compound & case & functional & remark & valence-band maximum (VBM) vs. vacuum above the slab [eV] & energy of the conduction band bottom with the top-side vacuum level set to zero [eV] \\
\hline
5-layer stack of WSe2 in AbA CaC AcA BaB AbA stacking & sites lettered from the bottom, anions in capitals & optB86b-vdW & not checked against measurements & -5.009 & -3.951 \\